Computed values

Sc2InAl3N6 (P-3m1), (0001) in-plane biaxial strain of +1.6%; HSE06; volume: 10.2 Å³/atom
LaYAuGe (Amm2); optB86b-vdW; volume: 25.4 Å³/atom
WAl (Pmma); r2SCAN; volume: 15.3 Å³/atom
Mg2ZnS3 (Cc); PBEsol; volume: 21.4 Å³/atom
CuCdGaS3 (Cm), (001) in-plane biaxial strain of -1.5%; PET-OMAD-S (machine-learned potential); volume: 20.0 Å³/atom
Cd3Ga2 (P-3m1); HSE06; volume: 23.0 Å³/atom
Ta2WCo (Fm-3m); PBEsol; volume: 15.3 Å³/atom
ZrSnSSe3 (P3m1), pressure: 2 GPa; HSE06+D3; volume: 23.8 Å³/atom